Q: What does CHGNet 0.3.0 (machine-learned potential) give for NiAs-type AlAs (P63/mmc) (+2% biaxial strain in the (0001) plane, other dimensions held)?
A: The strain energy per atom is 5.671 meV per atom and the average in-plane stress (σxx + σyy)/2 (tensile > 0) is 2.162 GPa.

Q: What does r²SCAN give for CaAuGa6 (P4/mmm, #123) (under biaxial strain of +3% in the (001) plane)?
A: The strain energy per atom is 5.619 meV per atom and the average in-plane stress (σxx + σyy)/2 (tensile > 0) is 1.697 GPa.

Task: estimate the PBEsol result for LiF2H (R-3m) (+3% biaxial strain in the (11-20) plane).
Answer: strain energy per atom 6.645 meV per atom and average in-plane stress (σxx + σyy)/2 (tensile > 0) 4.045 GPa

Task: estimate the r²SCAN result for Cd3Hg2ZnTe6 (Cm) (+3% biaxial strain in the (001) plane, other dimensions held) (remark: doubtful).
Answer: strain energy per atom 16.27 meV per atom

Task: estimate the PET-MAD-S 1.6 (machine-learned potential) result for TaNbPd6 (P-6m2) (-1% biaxial strain in the (11-20) plane).
Answer: strain energy per atom 2.862 meV per atom and average in-plane stress (σxx + σyy)/2 (tensile > 0) -3.032 GPa

Task: estimate the MS-B86bl result for Be3Hg3SeTe5 (P3m1, #156) (-1% strain applied along the [0001] axis).
Answer: strain energy per atom 0.820 meV per atom and uniaxial stress σ (positive in tension) -0.936 GPa

Q: What does r²SCAN give for CuIr7 (Fm-3m) (-3% biaxial strain in the (001) plane)?
A: The strain energy per atom is 42.58 meV per atom and the average in-plane stress (σxx + σyy)/2 (tensile > 0) is -17.35 GPa.

Q: What does r²SCAN give for In8As3Sb5 (C222, #21) (-2.4% uniaxial deformation along [100], cell otherwise fixed) (remark: doubtful)?
A: The strain energy per atom is 4.492 meV per atom.

Q: What does SevenNet-0 (machine-learned potential) give for YScAu2Cd2 (P4/mmm, #123) (under biaxial strain of -3% in the (110) plane)?
A: The strain energy per atom is 17.71 meV per atom and the average in-plane stress (σxx + σyy)/2 (tensile > 0) is -4.785 GPa.

Task: estimate the GAM result for In4GaSb2As3 (Cm, #8) (under biaxial strain of +1% in the (100) plane).
Answer: strain energy per atom 1.513 meV per atom and average in-plane stress (σxx + σyy)/2 (tensile > 0) 0.794 GPa

Q: What does PBEsol+D3(BJ) give for A-lanthanum oxide (shear strain of +3% between the [1-100] and [0001] directions)?
A: The strain energy per atom is 3.213 meV per atom and the shear stress σs is 2.208 GPa.

Task: estimate the PET-OMAD-S (machine-learned potential) result for tetragonal tungsten trioxide (P4/ncc, #130) (+0.75% strain applied along the [001] axis).
Answer: strain energy per atom 0.391 meV per atom and uniaxial stress σ (positive in tension) 1.191 GPa

Q: What does PBEsol give for SrSbS4 (P-1, #2) (under biaxial strain of +3% in the (001) plane)?
A: The strain energy per atom is 4.844 meV per atom and the average in-plane stress (σxx + σyy)/2 (tensile > 0) is 0.885 GPa.

Q: What does MACE-MPA-0 (machine-learned potential) give for Pd5NiGe4 (Pm, #6) (+0.75% strain applied along the [100] axis)?
A: The strain energy per atom is 0.075 meV per atom and the uniaxial stress σ (positive in tension) is 0.209 GPa.

Task: estimate the AM05 result for InGa5AsSb5 (P3m1, #156) (+2.4% strain applied along the [0001] axis).
Answer: strain energy per atom 4.566 meV per atom and uniaxial stress σ (positive in tension) 2.200 GPa

Task: estimate the PET-MAD-S 1.6 (machine-learned potential) result for NbW4Mo5 (P4/mmm, #123) (-1% strain applied along the [001] axis).
Answer: strain energy per atom 1.389 meV per atom and uniaxial stress σ (positive in tension) -2.709 GPa

Task: estimate the PBEsol result for RuFe2ZnC (P4/mmm, #123) (+2.4% strain applied along the [001] axis).
Answer: strain energy per atom 8.986 meV per atom and uniaxial stress σ (positive in tension) 10.50 GPa

Task: estimate the r²SCAN+D3(BJ) result for Bi3SbSeTe5 (Pm, #6) (under biaxial strain of +1% in the (001) plane).
Answer: strain energy per atom 1.429 meV per atom and average in-plane stress (σxx + σyy)/2 (tensile > 0) 0.690 GPa

Task: estimate the PBEsol result for RhSn2 (Cmce, #64) (-2% strain applied along the [100] axis).
Answer: strain energy per atom 3.596 meV per atom and uniaxial stress σ (positive in tension) -2.862 GPa

Task: estimate the rev-vdW-DF2 result for HfZrSeO5 (Pm, #6) (-1.5% strain applied along the [010] axis).
Answer: strain energy per atom 2.712 meV per atom and uniaxial stress σ (positive in tension) -4.215 GPa

Task: estimate the PET-OMat-S (machine-learned potential) result for 211 MAX phase Nb2AlC (shear strain of +2.4% between the [1-100] and [11-20] directions).
Answer: strain energy per atom 2.719 meV per atom and shear stress σs 2.494 GPa

Task: estimate the SevenNet-0 (machine-learned potential) result for RuIrNi4Al2C (P4/mmm) (+2.4% uniaxial strain along [110]).
Answer: strain energy per atom 3.451 meV per atom and uniaxial stress σ (positive in tension) 3.816 GPa

Task: estimate the PET-OMAD-S (machine-learned potential) result for scheelite-type strontium tungstate ((110) plane strained biaxially by -3.6%, remaining dimensions unchanged).
Answer: strain energy per atom 20.39 meV per atom and average in-plane stress (σxx + σyy)/2 (tensile > 0) -6.759 GPa

Q: What does PET-MAD-S 1.6 (machine-learned potential) give for SrAu2GeO4 (I222, #23) (-2% strain applied along the [010] axis)?
A: The strain energy per atom is 2.455 meV per atom and the uniaxial stress σ (positive in tension) is -2.328 GPa.

Q: What does rev-vdW-DF2 give for CuInBr4 (C2/m, #12) ((100) plane strained biaxially by +2.4%, remaining dimensions unchanged)?
A: The strain energy per atom is 6.267 meV per atom and the average in-plane stress (σxx + σyy)/2 (tensile > 0) is 1.549 GPa.

Q: What does Vashishta (force field) give for SiC (P3m1) (-1% uniaxial strain along [1-100])?
A: The strain energy per atom is 1.092 meV per atom and the uniaxial stress σ (positive in tension) is -3.371 GPa.

Q: What does PET-MAD-S 1.6 (machine-learned potential) give for VHfCN (R3m, #160) (+1.5% strain applied along the [1-100] axis)?
A: The strain energy per atom is 2.683 meV per atom and the uniaxial stress σ (positive in tension) is 5.506 GPa.

Q: What does MACE-MPA-0 (machine-learned potential) give for WPd6Ga (P4/mmm, #123) (under biaxial strain of -2% in the (100) plane)?
A: The strain energy per atom is 10.15 meV per atom and the average in-plane stress (σxx + σyy)/2 (tensile > 0) is -5.581 GPa.

Q: What does LDA give for HfFePd6 (P4/mmm) (-1.6% biaxial strain in the (001) plane)?
A: The strain energy per atom is 6.412 meV per atom and the average in-plane stress (σxx + σyy)/2 (tensile > 0) is -4.686 GPa.

Q: What does r²SCAN give for Y3MoO6 (R-3, #148) ((10-10) plane strained biaxially by +3%, remaining dimensions unchanged) (remark: doubtful: a missing or small moment may come from starting with too little spin, or none)?
A: The strain energy per atom is 16.48 meV per atom and the average in-plane stress (σxx + σyy)/2 (tensile > 0) is 6.811 GPa.

Task: estimate the CHGNet 0.3.0 (machine-learned potential) result for Ba2HfZrF12 (C222, #21) ((100) plane strained biaxially by +1.5%, remaining dimensions unchanged).
Answer: strain energy per atom 3.563 meV per atom and average in-plane stress (σxx + σyy)/2 (tensile > 0) 2.394 GPa

Q: What does PET-MAD-S 1.6 (machine-learned potential) give for zircon-type scandium vanadate (-3.6% strain applied along the [001] axis)?
A: The strain energy per atom is 13.66 meV per atom and the uniaxial stress σ (positive in tension) is -10.61 GPa.